Within HSE, LaEu4Ba (P4/mmm) is found to have an E_form of 0.05 eV per atom.
SnAu2Ba2As (P-6m2) was studied in AM05, where its E_form equals -0.78 eV per atom.